Simulation summary

crystal & functional & remark & result \\
\hline
non-crystalline 33.3In$_{2}$O$_{3}$–40SiO$_{2}$–26.7WO$_{3}$ (mol%) & r²SCAN+rVV10 & a learned potential made the glass & density 5.52 g/cc \\
a-Fe$_{91}$Ta$_{9}$ & r2SCAN & a learned potential made the glass & density 8.862 g/cc; average atomic coordination 12.824; bond length (mean) 2.630 Å; formation energy relative to the pure elements 0.123 eV/atom \\
non-crystalline Si$_{0.73}$Al$_{0.21}$La$_{0.06}$O$_{1.032}$N$_{0.556}$ & a learned potential & - & density 2.989 g/cc; number density of atoms 79.195 atoms/nm³; mean cation coordination number 4.235 \\
non-crystalline Ge$_{33}$Te$_{49}$S$_{18}$ & r²SCAN+rVV10 & a learned potential made the glass & density 4.78 g/cc \\